Computed values

crystal  method  remark  result
cubic CaF₂(110)/monoclinic YTaO₄(001)  r2SCAN+rVV10 with HSE06 band edges  -  valence band step from YTaO₄ to CaF₂ -2.09 eV; conduction band step from YTaO₄ to CaF₂ 1.77 eV
I41/amd TaBO4(100) on I41/amd NbBO4(100)  r2SCAN+rVV10 with HSE06 band edges  -  valence band step from NbBO₄ to TaBO₄ -0.124 eV; conduction band step from NbBO₄ to TaBO₄ 0.865 eV
hexagonal BaNiO₃(101̄0)/hexagonal CuAlO₂(112̄0)  r2SCAN+rVV10 with HSE06 band edges  -  valence band step from CuAlO₂ to BaNiO₃ -1.73 eV; conduction band step from CuAlO₂ to BaNiO₃ -2.03 eV
cubic NaCl(110)/rhombohedral BiAlO₃(112̄0)  r2SCAN+rVV10 with HSE06 band edges  -  valence band step from BiAlO₃ to NaCl -0.381 eV; conduction band step from BiAlO₃ to NaCl 2.62 eV
Fm-3m CaF2(111) on I-42d AgAlS2(101)  r2SCAN+rVV10 with HSE06 band edges  -  valence band step from AgAlS₂ to CaF₂ -4.71 eV; conduction band step from AgAlS₂ to CaF₂ 1.59 eV
tetragonal TmOI(001)/cubic SrTiO₃(100)  r2SCAN+rVV10 with HSE06 band edges  4f levels left out  valence band step from SrTiO₃ to TmOI -0.306 eV; conduction band step from SrTiO₃ to TmOI 0.372 eV
cubic SrO(100)/post-perovskite CaPtO₃(110)  r2SCAN+rVV10 with HSE06 band edges  -  valence band step from CaPtO₃ to SrO 0.368 eV; conduction band step from CaPtO₃ to SrO 2.03 eV
B1 KF(100)/tetragonal In₂S₃(001)  r2SCAN+rVV10 with HSE06 band edges  -  valence band step from In₂S₃ to KF -4.39 eV; conduction band step from In₂S₃ to KF 2.07 eV
P4/nmm PbClF(001) on Fd-3m ZnGa2O4(100)  r2SCAN+rVV10 with HSE06 band edges  -  valence band step from ZnGa₂O₄ to PbClF 0.516 eV; conduction band step from ZnGa₂O₄ to PbClF 0.384 eV
trigonal La₂O₃(0001)/rhombohedral YOF(0001)  r2SCAN+rVV10 with HSE06 band edges  -  valence band step from YOF to La₂O₃ -0.312 eV; conduction band step from YOF to La₂O₃ -1.70 eV
cubic BaO(100)/orthorhombic Sb₂Se₃(100)  r2SCAN+rVV10 with HSE06 band edges  -  valence band step from Sb₂Se₃ to BaO 0.510 eV; conduction band step from Sb₂Se₃ to BaO 2.40 eV
hexagonal MgTe(101̄0)/tetragonal SnO₂(100)  r2SCAN+rVV10 with HSE06 band edges  -  valence band step from SnO₂ to MgTe 2.83 eV; conduction band step from SnO₂ to MgTe 3.09 eV